Calculated properties

crystal	case	method	E_vac − E_VBM [eV]
orthorhombic zinc germanium dinitride	(1 0 0)-oriented surface, 10.9 Å film	LDA	5.64